crystal & case & theory & remark & orientationally averaged static electronic polarizability [Å3] \\
\hline
gaseous TiEt4 & name: tetraethyltitanium & ωB97M-V without VV10//ωB97X-D3(BJ) & not checked against measurements & 21.8 \\
gaseous Y(iPr)Cl2 & name: dichloro(isopropyl)yttrium & ωB97M-V without VV10//ωB97X-D3(BJ) & not checked against measurements & 15.6 \\
gaseous Pt(CO)2(PMe3) & name: dicarbonyl(trimethylphosphine)platinum & ωB97M-V without VV10//ωB97X-D3(BJ) & not checked against measurements & 19.9 \\
gaseous CrCpF & name: (cyclopentadienyl)fluorochromium & ωB97M-V without VV10//ωB97X-D3(BJ) & not checked against measurements & 11.6 \\
gaseous MgCp(NEt2) & name: (cyclopentadienyl)(diethylamido)magnesium & ωB97M-V without VV10//ωB97X-D3(BJ) & not checked against measurements & 19.8 \\
gaseous La(NCO)3 & name: tris(isocyanato)lanthanum & ωB97M-V without VV10//ωB97X-D3(BJ) & not checked against measurements & 16.5 \\
gaseous SbMe2Ph & name: dimethyl(phenyl)antimony & ωB97M-V without VV10//ωB97X-D3(BJ) & not checked against measurements & 20.9 \\
gaseous Co(CF3)(CO)3 & name: tricarbonyl(trifluoromethyl)cobalt & ωB97M-V without VV10//ωB97X-D3(BJ) & not checked against measurements; a ground state's spin is unsure & 13.1 \\
gaseous WCl5(NiPr2) & name: pentachloro(diisopropylamido)tungsten & ωB97M-V without VV10//ωB97X-D3(BJ) & not checked against measurements & 31.5 \\
gaseous P(NEt2)2(OH) & name: bis(diethylamino)(hydroxy)phosphine & ωB97M-V without VV10//ωB97X-D3(BJ) & not checked against measurements & 22.0 \\